Simulation summary

Within r²SCAN+SOC, Ga23O27N5 (space group P1) is found to have a hole-band spin splitting of 0.00 meV and a spin splitting of the conduction band of 0.00 meV.
Within r²SCAN, HfRuIrIn (space group F-43m) is found to have a V/N of 16.6 Å³ per atom.
Pt$_2$Sc$_2$La$_2$O (space group I4/mmm) was studied in r²SCAN, where its real part of the dielectric constant at a wavelength of 633 nm equals 0.04 and its absorptive part ε$_2$ of the complex permittivity for 633 nm light equals 15.
Within r²SCAN, Ti$_4$ScBiBa$_4$O$_{15}$ (space group Cmmm) is found to have a per-atom electron population of the occupied Sc(3d) states of 1.3, an occupied Sc 3d band centre relative to the VBM of -2.67 eV, a per-atom electron population of the occupied Ti(3d) states of 2.0, an occupied Ti 3d band centre relative to the VBM of -3.00 eV, a per-atom electron population of the occupied O(2p) states of 5.1 and an occupied O 2p band centre relative to the VBM of -1.98 eV.